Computed values

* diamond-cubic Ge [Fd-3m], S on Ge's site next to interstitial O, at the measured lattice, charge +2, atom: S with 4 Ge at 2.40 to 2.57 Å and 1 O at 2.81 Å, part of the defect: r2SCAN ΔSCF (remark: such values missed their lab check, which had only other elements; one k-point can split like atoms by about 0.3 eV) initial-state part of the S 2p shift (relative to S on Ge's site at charge 0) 1.17 eV
* elemental silicon-I, Te_Si–S_Si center, charge +2, atom: S with 3 Si at 2.28 to 2.29 Å, part of the defect: r2SCAN ΔSCF (remark: such values missed their lab check, which had only other elements; one k-point can split like atoms by about 0.3 eV) initial-state part of the S 2p shift (relative to S on Si's site at charge 0) 0.06 eV